Simulation summary

Compound	Symmetry	Case	Method	Remark	Result
SnNiAuIn	P3m1, #156	-	DFT-PBE	doubtful: it includes the strain energy of another functional's geometry	formation energy per atom -0.1 eV atom⁻¹
In₃Sc₂YN₆(100) surface	C2/m, #12	20.9 Å slab	DFT-PBE	doubtful: it includes the strain energy of another functional's geometry	E_surf 1.0 J m-2
CoPdNiSi6	P3m1	-	DFT-PBEsol	doubtful	DOS within ~0.4 eV of EF 0.213 states/eV per atom
Mn₂DySi₂	I4/mmm, #139	-	MACE-MPA-0 (machine-learned potential)	-	formation energy per atom -0.7 eV atom⁻¹